Task: estimate the r2SCAN result for a Zn atom (neighbours O at 1.87, 1.95, 2.02 and 2.11 Å; nearest metal Ga at 2.76 Å; 4.25 Å from the defect) at an O vacancy (charge +1; the missing O was bonded to 2 In and 1 Ga; nearest metals In at 2.1 Å, Ga at 2.5 Å, In at 2.6 Å, Zn at 3.1 Å and In at 4.0 Å) in amorphous In-Ga-Zn oxide (In:Ga:Zn = 1:1:2) (remark: a learned potential made the glass; this form is never the stable one in HSE06).
Answer: atomic s spin population ρ_s in the PAW sphere 0.007 electrons, p contribution to the atom's net spin in its projector augmented-wave (PAW) sphere 0.006 electrons and net spin of d character in the atom's projector augmented-wave sphere 0.000 electrons

Q: What does r2SCAN give for a Ga atom (neighbours O at 1.83, 1.93 and 1.94 Å; nearest metal Ga at 2.95 Å; 1.74 Å from the defect) with the most spin in its sphere at an O vacancy (charge +1; the missing O was bonded to 3 Ga; nearest metals Ga at 1.7 Å, Ga at 1.9 Å, Ga at 2.6 Å, Ga at 3.4 Å and Zn at 3.4 Å) in In-Ga-Zn oxide (amorphous, 1:2:1 metal atomic ratio) (remark: a learned potential made the glass; this form is never the stable one in HSE06)?
A: The atomic s spin population ρ_s in the PAW sphere is 0.061 electrons, the p contribution to the atom's net spin in its projector augmented-wave (PAW) sphere is 0.077 electrons and the net spin of d character in the atom's projector augmented-wave sphere is 0.011 electrons.

Q: What does LAK on r2SCAN geometries give for an O atom (neighbours Ga at 1.81 Å (which has 4 O), Ga at 1.84 Å (4 O), Ga at 2.12 Å (5 O); H at 2.09 Å; 2.09 Å from the defect) at interstitial H (charge 0; as H on metal; nearest metals Ga at 2.0 Å, Ga at 2.1 Å, Ga at 2.3 Å, Ga at 2.5 Å and Ga at 3.0 Å) in amorphous Ga-Zn mixed oxide with a molar Ga-to-Zn ratio of 5:1 (remark: a learned potential made the glass; this form is never the stable one in HSE06)?
A: The atomic s spin population ρ_s in the PAW sphere is 0.007 electrons and the p contribution to the atom's net spin in its projector augmented-wave (PAW) sphere is 0.140 electrons.

Q: What does HSE06 on r2SCAN geometries give for a Zn atom (neighbours O at 1.94, 1.98, 2.09 and 2.44 Å; nearest metal In at 2.95 Å; 2.01 Å from the defect) at an O vacancy (charge +1; the missing O was bonded to 1 In, 1 Ga and 1 Zn; nearest metals Ga at 1.7 Å, Zn at 2.0 Å, In at 2.5 Å, Ga at 3.1 Å and In at 3.4 Å) in amorphous In-Ga-Zn oxide (In:Ga:Zn = 1:3:2) (remark: a learned potential made the glass; this form is never the stable one in HSE06)?
A: The atomic s spin population ρ_s in the PAW sphere is 0.027 electrons, the p contribution to the atom's net spin in its projector augmented-wave (PAW) sphere is 0.037 electrons and the net spin of d character in the atom's projector augmented-wave sphere is 0.010 electrons.

Task: estimate the HSE06 on r2SCAN geometries result for an In atom (neighbours O at 2.05, 2.08 and 2.08 Å; nearest metal In at 3.21 Å; 3.77 Å from the defect) with the most spin in its sphere at an O vacancy holding one H (charge 0; as H on metal; the missing O was bonded to 3 In; nearest metals In at 2.1 Å, In at 2.1 Å, In at 3.1 Å, In at 3.7 Å and Ga at 3.7 Å) in In-Ga-Zn oxide (amorphous, 10:1:1 metal atomic ratio) (remark: a learned potential made the glass; it may ionize in a larger cell; this form is never the stable one in HSE06).
Answer: atomic s spin population ρ_s in the PAW sphere 0.186 electrons, p contribution to the atom's net spin in its projector augmented-wave (PAW) sphere 0.068 electrons and net spin of d character in the atom's projector augmented-wave sphere 0.003 electrons

Q: What does HSE06 on r2SCAN geometries give for an O atom (neighbours Ga at 1.96 Å (which has 4 O), Ga at 2.00 Å (5 O), Zn at 2.01 Å (4 O), In at 2.31 Å (6 O); 2.58 Å from the defect) at interstitial H (charge 0; as H on metal; nearest metals Zn at 1.9 Å, Zn at 1.9 Å, In at 2.8 Å, In at 3.0 Å and Ga at 3.2 Å) in In-Ga-Zn oxide (amorphous, 2:3:1 metal atomic ratio) (remark: a learned potential made the glass; this form is never the stable one in HSE06)?
A: The atomic s spin population ρ_s in the PAW sphere is 0.004 electrons and the p contribution to the atom's net spin in its projector augmented-wave (PAW) sphere is 0.073 electrons.

Q: What does r2SCAN give for a Ga atom (neighbours O at 1.88, 1.90 and 1.90 Å; H at 2.13 Å; nearest metal Zn at 2.72 Å; 1.7 Å from the defect) with the most spin in its sphere at an O vacancy holding one H (charge 0; as H on metal; the missing O was bonded to 1 Ga and 2 Zn; nearest metals Ga at 1.7 Å, Zn at 1.8 Å, Zn at 2.2 Å, Zn at 2.6 Å and Ga at 3.2 Å) in In-Ga-Zn oxide (amorphous, 1:3:6 metal atomic ratio) (remark: a learned potential made the glass; this form is never the stable one in HSE06)?
A: The atomic s spin population ρ_s in the PAW sphere is 0.117 electrons, the p contribution to the atom's net spin in its projector augmented-wave (PAW) sphere is 0.104 electrons and the net spin of d character in the atom's projector augmented-wave sphere is 0.003 electrons.

Q: What does LAK on r2SCAN geometries give for a Ga atom (neighbours O at 1.79, 1.80 and 1.87 Å; nearest metal Zn at 2.87 Å; 1.6 Å from the defect) with the most spin in its sphere at an O vacancy (charge +1; the missing O was bonded to 2 In, 1 Ga and 1 Zn; nearest metals Ga at 1.6 Å, Zn at 2.0 Å, In at 2.1 Å, In at 2.5 Å and Zn at 3.3 Å) in a-InGaZnO₄ obtained at a quenching rate of 3 K ps⁻¹ (remark: a learned potential made the glass; this form is never the stable one in HSE06)?
A: The atomic s spin population ρ_s in the PAW sphere is 0.031 electrons, the p contribution to the atom's net spin in its projector augmented-wave (PAW) sphere is 0.072 electrons and the net spin of d character in the atom's projector augmented-wave sphere is 0.014 electrons.

Task: estimate the LAK on r2SCAN geometries result for an O atom (neighbours Ga at 1.86 Å (which has 4 O), Ga at 1.88 Å (4 O), Ga at 2.01 Å (4 O); 2.49 Å from the defect) at an O vacancy (charge +1; the missing O was bonded to 3 Ga; nearest metals Ga at 1.8 Å, Ga at 1.9 Å, Ga at 2.7 Å, Ga at 3.4 Å and Zn at 3.4 Å) in amorphous Ga-Zn oxide (Ga:Zn = 2:1) (remark: a learned potential made the glass; this form is never the stable one in HSE06).
Answer: atomic s spin population ρ_s in the PAW sphere 0.007 electrons and p contribution to the atom's net spin in its projector augmented-wave (PAW) sphere 0.036 electrons

Q: What does HSE06 on r2SCAN geometries give for a Ga atom (neighbours O at 1.83, 1.86, 1.88 and 1.89 Å; nearest metal Ga at 2.85 Å; 1.79 Å from the defect) at an O vacancy (charge +1; the missing O was bonded to 3 Ga; nearest metals Ga at 1.8 Å, Ga at 1.8 Å, Ga at 1.9 Å, Ga at 3.4 Å and Ga at 3.5 Å) in amorphous Ga2O3 (remark: a learned potential made the glass; this form is never the stable one in HSE06)?
A: The atomic s spin population ρ_s in the PAW sphere is 0.002 electrons, the p contribution to the atom's net spin in its projector augmented-wave (PAW) sphere is 0.005 electrons and the net spin of d character in the atom's projector augmented-wave sphere is 0.006 electrons.

Task: estimate the r2SCAN result for an O atom (neighbours Zn at 2.03 Å (which has 5 O), In at 2.13 Å (5 O), In at 2.17 Å (5 O), In at 2.19 Å (4 O); 2.76 Å from the defect) at an O vacancy (charge +1; the missing O was bonded to 3 In and 1 Ga; nearest metals In at 1.9 Å, In at 2.3 Å, In at 2.5 Å, Ga at 2.8 Å and In at 3.8 Å) in In-Ga-Zn oxide (amorphous, 3:2:1 metal atomic ratio) (remark: a learned potential made the glass; it may ionize in a larger cell; this form is never the stable one in HSE06).
Answer: atomic s spin population ρ_s in the PAW sphere 0.012 electrons and p contribution to the atom's net spin in its projector augmented-wave (PAW) sphere 0.065 electrons

Task: estimate the r2SCAN result for an In atom (neighbours O at 2.09, 2.11, 2.12, 2.13 and 2.32 Å; nearest metal Zn at 2.97 Å; 2.2 Å from the defect) at an O vacancy (charge +1; the missing O was bonded to 2 In, 1 Ga and 1 Zn; nearest metals Ga at 2.1 Å, In at 2.2 Å, In at 2.5 Å, Zn at 2.5 Å and In at 3.5 Å) in In-Ga-Zn oxide (amorphous, 5:1:3 metal atomic ratio) (remark: a learned potential made the glass; the structure isn't a minimum in HSE06; it may ionize in a larger cell; this form is never the stable one in HSE06).
Answer: atomic s spin population ρ_s in the PAW sphere 0.012 electrons, p contribution to the atom's net spin in its projector augmented-wave (PAW) sphere 0.013 electrons and net spin of d character in the atom's projector augmented-wave sphere 0.007 electrons

Q: What does HSE06 on r2SCAN geometries give for an H atom (neighbours Ga at 1.70 Å (which has 3 O), Zn at 1.70 Å (3 O); nearest O at 2.61 and 2.76 Å) at an O vacancy holding one H (charge 0; as H on metal; the missing O was bonded to 2 Ga and 2 Zn; nearest metals Zn at 1.9 Å, Ga at 2.1 Å, Ga at 2.1 Å, Zn at 2.3 Å and Zn at 3.2 Å) in amorphous Ga-Zn mixed oxide with a molar Ga-to-Zn ratio of 1:1 (remark: a learned potential made the glass; this form is never the stable one in HSE06)?
A: The atomic s spin population ρ_s in the PAW sphere is 0.006 electrons.

Q: What does HSE06 on r2SCAN geometries give for an In atom (neighbours O at 2.12, 2.13, 2.17 and 2.26 Å; nearest metal In at 3.26 Å; 1.82 Å from the defect) with the most spin in its sphere at an O vacancy (charge +1; the missing O was bonded to 2 In and 1 Ga; nearest metals In at 1.8 Å, In at 2.1 Å, Ga at 2.6 Å, Ga at 3.2 Å and Ga at 3.4 Å) in amorphous In-Ga mixed oxide with a molar In-to-Ga ratio of 2:1 (remark: a learned potential made the glass; this form is never the stable one in HSE06)?
A: The atomic s spin population ρ_s in the PAW sphere is 0.156 electrons, the p contribution to the atom's net spin in its projector augmented-wave (PAW) sphere is 0.095 electrons and the net spin of d character in the atom's projector augmented-wave sphere is 0.004 electrons.

Task: estimate the LAK on r2SCAN geometries result for an O atom (neighbours Zn at 1.90 Å (which has 4 O), Zn at 1.92 Å (3 O), Zn at 2.13 Å (5 O), Zn at 2.16 Å (5 O); 3.42 Å from the defect) at an O vacancy (charge +1; the missing O was bonded to 1 In and 3 Zn; nearest metals Zn at 1.8 Å, Zn at 2.0 Å, Zn at 2.4 Å, In at 2.6 Å and Zn at 3.1 Å) in amorphous In-Zn mixed oxide with a molar In-to-Zn ratio of 1:3 (remark: a learned potential made the glass; it may ionize in a larger cell; this form is never the stable one in HSE06).
Answer: atomic s spin population ρ_s in the PAW sphere 0.002 electrons and p contribution to the atom's net spin in its projector augmented-wave (PAW) sphere 0.037 electrons

Q: What does HSE06 on r2SCAN geometries give for an O atom (neighbours Zn at 2.02 Å (which has 5 O), In at 2.13 Å (5 O), In at 2.17 Å (6 O), In at 2.18 Å (6 O); 2.68 Å from the defect) at interstitial H (charge 0; as H on metal; nearest metals In at 2.0 Å, In at 2.1 Å, Zn at 3.1 Å, In at 3.2 Å and In at 3.5 Å) in amorphous In-Zn mixed oxide with a molar In-to-Zn ratio of 5:1 (remark: a learned potential made the glass; the structure isn't a minimum in HSE06; this form is never the stable one in HSE06)?
A: The atomic s spin population ρ_s in the PAW sphere is 0.002 electrons and the p contribution to the atom's net spin in its projector augmented-wave (PAW) sphere is 0.050 electrons.

Q: What does LAK on r2SCAN geometries give for an In atom (neighbours O at 2.10, 2.16, 2.18, 2.19 and 2.20 Å; nearest metal Ga at 2.97 Å; 2.5 Å from the defect) at an O vacancy (charge +1; the missing O was bonded to 1 In, 1 Ga and 2 Zn; nearest metals Zn at 2.1 Å, Zn at 2.1 Å, In at 2.5 Å, Ga at 2.9 Å and Ga at 3.2 Å) in In-Ga-Zn oxide (amorphous, 3:1:2 metal atomic ratio) (remark: a learned potential made the glass; it may ionize in a larger cell; this form is never the stable one in HSE06)?
A: The atomic s spin population ρ_s in the PAW sphere is 0.006 electrons, the p contribution to the atom's net spin in its projector augmented-wave (PAW) sphere is 0.002 electrons and the net spin of d character in the atom's projector augmented-wave sphere is 0.002 electrons.

Task: estimate the HSE06 on r2SCAN geometries result for an O atom (neighbours Ga at 1.87 Å (which has 4 O), Ga at 1.88 Å (4 O), In at 2.12 Å (4 O); 2.82 Å from the defect) at an O vacancy (charge +1; the missing O was bonded to 1 In, 1 Ga and 1 Zn; nearest metals Ga at 1.7 Å, In at 1.9 Å, Zn at 2.0 Å, Ga at 3.2 Å and Zn at 3.5 Å) in In-Ga-Zn oxide (amorphous, 2:1:1 metal atomic ratio) (remark: a learned potential made the glass; this form is never the stable one in HSE06).
Answer: atomic s spin population ρ_s in the PAW sphere 0.006 electrons and p contribution to the atom's net spin in its projector augmented-wave (PAW) sphere 0.045 electrons

Task: estimate the LAK on r2SCAN geometries result for an In atom (neighbours O at 2.09, 2.14, 2.18, 2.19, 2.28 and 2.35 Å; nearest metal Ga at 3.02 Å; 5.27 Å from the defect) at an O vacancy (charge +1; the missing O was bonded to 3 In; nearest metals In at 2.0 Å, In at 2.1 Å, In at 2.5 Å, Ga at 3.4 Å and In at 3.4 Å) in amorphous In-Ga mixed oxide with a molar In-to-Ga ratio of 1:1 (remark: a learned potential made the glass; this form is never the stable one in HSE06).
Answer: atomic s spin population ρ_s in the PAW sphere 0.001 electrons, p contribution to the atom's net spin in its projector augmented-wave (PAW) sphere 0.000 electrons and net spin of d character in the atom's projector augmented-wave sphere 0.000 electrons

Task: estimate the r2SCAN result for an O atom (neighbours Zn at 2.01 Å (which has 4 O), In at 2.15 Å (5 O), Zn at 2.22 Å (4 O), In at 2.22 Å (4 O); 3.47 Å from the defect) at an O vacancy (charge +1; the missing O was bonded to 4 In; nearest metals In at 2.1 Å, In at 2.2 Å, In at 2.5 Å, In at 2.6 Å and In at 3.6 Å) in amorphous In-Ga-Zn oxide (In:Ga:Zn = 3:1:1) (remark: a learned potential made the glass; the structure isn't a minimum in HSE06; this form is never the stable one in HSE06).
Answer: atomic s spin population ρ_s in the PAW sphere 0.009 electrons and p contribution to the atom's net spin in its projector augmented-wave (PAW) sphere 0.093 electrons

Task: estimate the r2SCAN result for an In atom (neighbours O at 2.06, 2.16, 2.17, 2.26, 2.32 and 2.55 Å; nearest metal Zn at 3.23 Å; 5.55 Å from the defect) at an O vacancy (charge +1; the missing O was bonded to 1 In, 1 Ga and 1 Zn; nearest metals In at 2.1 Å, Zn at 2.2 Å, Ga at 2.5 Å, Zn at 3.4 Å and Zn at 3.5 Å) in In-Ga-Zn oxide (amorphous, 2:1:2 metal atomic ratio) (remark: a learned potential made the glass; it may ionize in a larger cell; this form is never the stable one in HSE06).
Answer: atomic s spin population ρ_s in the PAW sphere 0.004 electrons, p contribution to the atom's net spin in its projector augmented-wave (PAW) sphere 0.001 electrons and net spin of d character in the atom's projector augmented-wave sphere 0.001 electrons

Task: estimate the LAK on r2SCAN geometries result for an In atom (neighbours O at 2.08, 2.09, 2.12, 2.28 and 2.38 Å; nearest metal In at 3.29 Å; 4.12 Å from the defect) at an O vacancy (charge +1; the missing O was bonded to 4 In; nearest metals In at 1.9 Å, In at 2.2 Å, In at 2.3 Å, In at 2.6 Å and In at 3.6 Å) in amorphous In2O3 (remark: a learned potential made the glass; it may ionize in a larger cell; this form is never the stable one in HSE06).
Answer: atomic s spin population ρ_s in the PAW sphere 0.006 electrons, p contribution to the atom's net spin in its projector augmented-wave (PAW) sphere 0.000 electrons and net spin of d character in the atom's projector augmented-wave sphere 0.001 electrons

Task: estimate the HSE06 on r2SCAN geometries result for a Zn atom (neighbours O at 1.86, 1.95 and 1.98 Å; H at 1.75 Å; nearest metal Zn at 2.60 Å; 1.75 Å from the defect) at an O vacancy holding one H (charge 0; as H on metal; the missing O was bonded to 2 In and 2 Zn; nearest metals Zn at 1.9 Å, Zn at 2.1 Å, In at 2.1 Å, In at 2.3 Å and In at 3.7 Å) in In-Ga-Zn oxide (amorphous, 5:1:6 metal atomic ratio) (remark: a learned potential made the glass; this form is never the stable one in HSE06).
Answer: atomic s spin population ρ_s in the PAW sphere 0.002 electrons, p contribution to the atom's net spin in its projector augmented-wave (PAW) sphere 0.020 electrons and net spin of d character in the atom's projector augmented-wave sphere 0.020 electrons

Q: What does HSE06 on r2SCAN geometries give for an H atom (neighbours Zn at 1.65 Å (which has 3 O), Zn at 1.68 Å (3 O); nearest O at 2.71 and 2.74 Å) at an O vacancy holding two H (charge +1; as two H on metals; the missing O was bonded to 4 Zn; nearest metals Zn at 1.8 Å, Zn at 1.9 Å, Zn at 2.3 Å, Zn at 2.4 Å and Zn at 3.1 Å) in amorphous In-Zn mixed oxide with a molar In-to-Zn ratio of 1:5 (remark: a learned potential made the glass; the structure isn't a minimum in HSE06; this form is never the stable one in HSE06)?
A: The atomic s spin population ρ_s in the PAW sphere is 0.001 electrons.

Task: estimate the HSE06 on r2SCAN geometries result for an In atom (neighbours O at 2.17, 2.17, 2.21, 2.21, 2.32 and 2.33 Å; H at 2.30 Å; nearest metal Zn at 3.21 Å; 2.3 Å from the defect) at interstitial H (charge 0; as H on metal; nearest metals Zn at 1.7 Å, In at 2.3 Å, Zn at 2.4 Å, Zn at 2.6 Å and In at 3.2 Å) in amorphous In-Zn mixed oxide with a molar In-to-Zn ratio of 2:1 (remark: a learned potential made the glass; the structure isn't a minimum in HSE06; this form is never the stable one in HSE06).
Answer: atomic s spin population ρ_s in the PAW sphere -0.005 electrons, p contribution to the atom's net spin in its projector augmented-wave (PAW) sphere -0.002 electrons and net spin of d character in the atom's projector augmented-wave sphere 0.005 electrons

Task: estimate the LAK on r2SCAN geometries result for an O atom (neighbours Zn at 1.89 Å (which has 4 O), Zn at 1.92 Å (4 O), Zn at 1.95 Å (4 O); 2.45 Å from the defect) at an O vacancy (charge +1; the missing O was bonded to 2 Ga and 2 Zn; nearest metals Ga at 1.7 Å, Zn at 2.4 Å, Zn at 2.7 Å, Ga at 2.9 Å and Zn at 3.3 Å) in amorphous Ga-Zn mixed oxide with a molar Ga-to-Zn ratio of 1:2 (remark: a learned potential made the glass; it may ionize in a larger cell; this form is never the stable one in HSE06).
Answer: atomic s spin population ρ_s in the PAW sphere 0.006 electrons and p contribution to the atom's net spin in its projector augmented-wave (PAW) sphere 0.056 electrons

Q: What does HSE06 on r2SCAN geometries give for an In atom (neighbours O at 2.11, 2.16, 2.16, 2.17, 2.28 and 2.39 Å; nearest metal Ga at 3.06 Å; 2.95 Å from the defect) at interstitial H (charge 0; as H on metal; nearest metals Zn at 1.7 Å, Ga at 1.9 Å, In at 2.9 Å, Ga at 3.1 Å and In at 3.1 Å) in In-Ga-Zn oxide (amorphous, 2:2:1 metal atomic ratio) (remark: a learned potential made the glass; the structure isn't a minimum in HSE06; this form is never the stable one in HSE06)?
A: The atomic s spin population ρ_s in the PAW sphere is -0.002 electrons, the p contribution to the atom's net spin in its projector augmented-wave (PAW) sphere is -0.002 electrons and the net spin of d character in the atom's projector augmented-wave sphere is -0.001 electrons.

Task: estimate the r2SCAN result for an H atom (neighbours Zn at 1.83 Å (which has 4 O), Zn at 1.88 Å (4 O); nearest O at 2.20 and 2.26 Å) with the most spin in its sphere at interstitial H (charge 0; as H on metal; nearest metals Zn at 1.8 Å, Zn at 1.9 Å, Zn at 2.6 Å, Ga at 2.6 Å and Zn at 3.0 Å) in In-Ga-Zn oxide (amorphous, 2:1:3 metal atomic ratio) (remark: a learned potential made the glass; the structure isn't a minimum in HSE06; this form is never the stable one in HSE06).
Answer: atomic s spin population ρ_s in the PAW sphere 0.239 electrons

Q: What does LAK on r2SCAN geometries give for an In atom (neighbours O at 2.07, 2.12, 2.20, 2.25, 2.39 and 2.57 Å; nearest metal Zn at 3.11 Å; 3.91 Å from the defect) at an O vacancy holding two H (charge +1; as two H on metals; the missing O was bonded to 2 In and 2 Zn; nearest metals Zn at 2.0 Å, In at 2.0 Å, Zn at 2.2 Å, In at 2.9 Å and Ga at 3.0 Å) in In-Ga-Zn oxide (amorphous, 1:1:4 metal atomic ratio) (remark: a learned potential made the glass; the structure isn't a minimum in HSE06; this form is never the stable one in HSE06)?
A: The atomic s spin population ρ_s in the PAW sphere is -0.002 electrons, the p contribution to the atom's net spin in its projector augmented-wave (PAW) sphere is -0.001 electrons and the net spin of d character in the atom's projector augmented-wave sphere is 0.001 electrons.

Task: estimate the r2SCAN result for an In atom (neighbours O at 2.12, 2.15, 2.17, 2.26 and 2.30 Å; nearest metal Ga at 3.23 Å; 1.9 Å from the defect) at an O vacancy holding one H (charge 0; as H on metal; the missing O was bonded to 3 In and 1 Zn; nearest metals In at 1.9 Å, Ga at 1.9 Å, In at 2.5 Å, In at 3.0 Å and Zn at 3.0 Å) in amorphous In-Ga-Zn oxide (In:Ga:Zn = 4:1:1) (remark: a learned potential made the glass; the structure isn't a minimum in HSE06; it may ionize in a larger cell; this form is never the stable one in HSE06).
Answer: atomic s spin population ρ_s in the PAW sphere 0.041 electrons, p contribution to the atom's net spin in its projector augmented-wave (PAW) sphere 0.040 electrons and net spin of d character in the atom's projector augmented-wave sphere 0.011 electrons

Q: What does HSE06 on r2SCAN geometries give for an O atom (neighbours Zn at 1.94 Å (which has 3 O), Zn at 1.98 Å (4 O), Zn at 2.01 Å (4 O), Zn at 2.04 Å (4 O); 2.43 Å from the defect) at an O vacancy holding two H (charge +1; as two H on metals; the missing O was bonded to 2 Ga and 1 Zn; nearest metals Ga at 1.7 Å, Zn at 1.8 Å, Ga at 2.9 Å, Zn at 3.5 Å and Zn at 3.5 Å) in amorphous Ga-Zn oxide (Ga:Zn = 1:5) (remark: a learned potential made the glass; this form is never the stable one in HSE06)?
A: The atomic s spin population ρ_s in the PAW sphere is 0.006 electrons and the p contribution to the atom's net spin in its projector augmented-wave (PAW) sphere is 0.107 electrons.